First-principles data

compound & space group & system & functional & remark & result \\
\hline
MgPdAuZn(110) surface & F-43m & t_film = 8.8 Å & r²SCAN & - & mean nearest-neighbour distance 2.655 Å; film thickness t from the outermost nuclear positions 6.958 Å; closest atom–atom distance 2.589 Å \\
TiCo2Al & - & (100)-oriented film, roughly 9 angstroms thick, using the ordered phase's crystallographic axes, outermost aluminum atoms replaced by nickel & GGA-PBEsol & - & mean nearest-neighbour distance 2.367 Å; height difference Δz between the highest and lowest atoms 7.660 Å; nearest-neighbor distance between a substituted site and the rest of the film 2.409 Å \\
Mn2FeSn(110) surface & F-43m & t_film = 4.2 Å & r²SCAN & - & mean nearest-neighbour distance 2.686 Å; film thickness t from the outermost nuclear positions 3.114 Å; closest atom–atom distance 2.662 Å \\
Sc2Cu2Sn(100) surface & P4/mbm & t_film = 7.1 Å & r²SCAN & - & mean nearest-neighbour distance 2.619 Å; film thickness t from the outermost nuclear positions 5.585 Å; closest atom–atom distance 2.487 Å \\
Ag3BiTe4(010) surface & Pmn21 & t_film = 15.5 Å & r²SCAN & - & mean nearest-neighbour distance 2.766 Å; film thickness t from the outermost nuclear positions 14.25 Å; closest atom–atom distance 2.665 Å \\
ZrMoN(100) surface & P4/nmm & t_film = 6.4 Å & r²SCAN & - & mean nearest-neighbour distance 2.135 Å; film thickness t from the outermost nuclear positions 4.815 Å; closest atom–atom distance 2.054 Å \\
hexagonal Tb2O3(0001) surface & - & t_film = 5.8 Å & GGA-PBEsol & - & mean nearest-neighbour distance 2.277 Å; film thickness t from the outermost nuclear positions 4.123 Å; closest atom–atom distance 2.211 Å \\
Hf2TiN2(001) surface & C2/m & t_film = 16.9 Å & r²SCAN & - & mean nearest-neighbour distance 2.075 Å; film thickness t from the outermost nuclear positions 15.58 Å; closest atom–atom distance 1.882 Å \\
WRu2Si(110) surface & P4/mmm & t_film = 4.0 Å & r²SCAN & - & mean nearest-neighbour distance 2.506 Å; film thickness t from the outermost nuclear positions 2.197 Å; closest atom–atom distance 2.489 Å \\
CoV(110) surface & Pm-3m & t_film = 12.1 Å & r²SCAN & doubtful & mean nearest-neighbour distance 2.461 Å; film thickness t from the outermost nuclear positions 10.26 Å; closest atom–atom distance 2.404 Å \\
NbWMo & C2/m & (001) surface, 9.0 Å film & r²SCAN & - & mean nearest-neighbour distance 2.660 Å; film thickness t from the outermost nuclear positions 8.110 Å; closest atom–atom distance 2.608 Å \\
Mg2Zn3S2Te3(11-20) surface & R3m & t_film = 6.3 Å & HSE & - & mean nearest-neighbour distance 2.450 Å; film thickness t from the outermost nuclear positions 4.978 Å; closest atom–atom distance 2.260 Å \\